{"compound": "Hf2GeSiO8", "space_group": "Pm", "system": "+4.5% shear strain between [001] and [010]", "method": "PET-OMat-S (machine-learned potential)", "E_strain [meV/atom]": 7.966, "shear stress [GPa]": 5.215}
{"compound": "MgCd₅S₆", "space_group": "P31m", "method": "r2SCAN", "average electron effective mass [m₀]": 0.19}